Computed values

Task: estimate the ωB97M-V/SMD//B3LYP-D4 result for the aqueous cleavage of the Sb-O bond of Sb(OH)2-OSb(OH)2 (a cluster model of the native oxide of a III-V compound of Sb) by acid hydrolysis with H3O⁺ (3 further explicit waters, etchant at 1 mol/L, an alternative to the lowest path found, associative path) (remark: this method missed its lab check; rough, as a constrained structure stands in for a saddle; probably too high, as the hydronium must stay beside the bond).
Answer: Δ‡G at 25 °C (greatest increase from the reactants or any preceding local minimum) 26.5 kJ mol⁻¹

Task: estimate the PBE0-D3(BJ)/SMD//B3LYP-D4 result for the cleavage of the Ga–Sb bond by HBr in water for the GaCl$_2$(H$_2$O)-SbH$_2$ cluster model of GaSb (1 M pre-complexed etchant, +3 explicit H2O, new metal-ligand bond forms first) (remark: this method missed its lab check; the metal has fewer neighbors than in many solids, so may react far more easily than its film; the metal may hold too few waters; ωB97M-V's barriers on metals are below measured ones).
Answer: Δ‡G at 25 °C (greatest increase from the reactants or any preceding local minimum) 71.7 kJ mol⁻¹ and log10(k$_{Eyring}$/s⁻¹) per bond at 25 °C with 1 mol/L pre-associated etchant 0.2

Q: What does r2SCAN-D4/SMD//B3LYP-D4 give for the aqueous cleavage of the Si-O bond of Si(CH3)3-OSi(OH)3 (a cluster model of a silylated oxide or low-k film) by HCl (microsolvated by 3 additional H2O, c(preassociated etchant) = 1 mol/L, direct path without an adduct) (remark: this method missed its lab check)?
A: The Δ‡G at 25 °C (greatest increase from the reactants or any preceding local minimum) is 107.5 kJ mol⁻¹ and the log10(k$_{Eyring}$/s⁻¹) per bond at 25 °C with 1 mol/L pre-associated etchant is -6.0.

Q: What does r2SCAN-D4/SMD//B3LYP-D4 give for silicon oxidation by aqueous H$_2$O$_2$ in the cluster approximation (Si-Si bond of SiH$_2$(OH)-Si(OH)$_3$) (3 additional explicit water molecules, 1 M etchant, stepwise oxidation) (remark: this method missed its lab check)?
A: The Δ‡G at 25 °C (greatest increase from the reactants or any preceding local minimum) is 60.5 kJ mol⁻¹ and the per-bond log10 TST rate (rate in s⁻¹) for 1 M etchant at T = 25 °C is 2.2.

Task: estimate the ωB97M-V/SMD//B3LYP-D4 result for the cleavage of the Mo–O bond by HCl in water for the MoO$_2$(OH)-OMoO$_2$OH cluster model of MoO$_3$ (1 M pre-complexed etchant, +3 explicit H2O, new metal-ligand bond forms first) (remark: this method missed its lab check; the metal has fewer neighbors than in many solids, so may react far more easily than its film; the metal may hold too few waters; ωB97M-V's barriers on metals are below measured ones; forms with a further bridge, which can be much lower, were left out).
Answer: Δ‡G at 25 °C (greatest increase from the reactants or any preceding local minimum) 88.7 kJ mol⁻¹ and log10(k$_{Eyring}$/s⁻¹) per bond at 25 °C with 1 mol/L pre-associated etchant -2.8

Task: estimate the LC-ωPBE-D3(BJ)/SMD//B3LYP-D4 result for the aqueous cleavage of the B-O bond of B(OH)2-OSi(OH)3 (a cluster model of borosilicate glass) by F⁻ with NH4⁺ (3 additional explicit water molecules, 1 M preassociated etchant, associative pathway) (remark: this method missed its lab check).
Answer: Δ‡G at 25 °C (greatest increase from the reactants or any preceding local minimum) 66.3 kJ mol⁻¹ and log10(k$_{Eyring}$/s⁻¹) per bond at 25 °C with 1 mol/L pre-associated etchant 1.2

Task: estimate the ωB97M-V/SMD//B3LYP-D4 result for the aqueous cleavage of the Si-C bond of Si(OH)3-CH2SiH3 (a cluster model of SiC or SiCO) by HF (3 further explicit waters, etchant at 1 mol/L, an alternative to the lowest path found, direct path with no adduct) (remark: this method missed its lab check).
Answer: Δ‡G at 25 °C (greatest increase from the reactants or any preceding local minimum) 165.9 kJ mol⁻¹

Q: What does r2SCAN-D4/SMD//B3LYP-D4 give for the aqueous cleavage of the Sc-O bond of Sc(OH)2(H2O)-OSc(OH)2(H2O) (a cluster model of Sc2O3) by F⁻ (3 further explicit waters, etchant at 1 mol/L, an alternative to the lowest path found, a path on which the metal first binds the new group) (remark: this method missed its lab check; the metal has fewer neighbors than in many solids, so may react far more easily than its film; the metal may hold too few waters; ωB97M-V's barriers on metals are below measured ones; forms with a further bridge, which can be much lower, were left out)?
A: The Δ‡G at 25 °C (greatest increase from the reactants or any preceding local minimum) is 46.6 kJ mol⁻¹.